{"compound": "cubic BaCoF6K", "space_group": "#216", "method": "r2SCAN+U", "static dielectric constant": 7}
{"compound": "CsCl-type silver monofluoride", "method": "PBE0", "static dielectric constant": 19, "expt.": "AgF (Fm-3m): static permittivity = 10.8 (low temperature)"}
{"compound": "CaHgO2", "space_group": "R-3m", "method": "r2SCAN0", "static dielectric constant": 7}
{"compound": "zinc-blende MgSe", "space_group": "F-43m", "method": "r2SCANh", "static dielectric constant": 7}